DFT results

With r²SCAN, we obtain for CdCuSi₂P₄ (I4̄, No. 82) a calculated band gap E_g of 0.00 eV.
With WC, we obtain for the (10-10) surface of Nb2CoAl3 (P63/mmc) (4.4 Å film) a calculated band gap E_g of 0.00 eV.
With HSE03, we obtain for RbAgF₂ (101̄0) (R3̄m, No. 166) (7.1 Å film) a calculated band gap E_g of 3.29 eV.
Calculations on HfMoWO9 (P4mm) with HSE06 yield a calculated band gap E_g of 0.00 eV.